Calculated properties

Q: What does DFT (r2SCAN) give for PbCrF6 (space group R-3m)?
A: The magnetic moment is 0.25 μB per atom.

Q: What does N12 give for Hf2FeIr3 (space group Cmmm)?
A: The magnetic moment is 0.32 μB per atom.

Q: What does DFT (r2SCAN) give for C15 HfCo2 (space group Fd-3m)?
A: The magnetic moment is 0.68 μB per atom.

Q: What does PBEsol+SOC give for TiMnPd6 (space group P4/mmm) (under an applied pressure of 10 GPa)?
A: The magnetic moment is 0.52 μB per atom.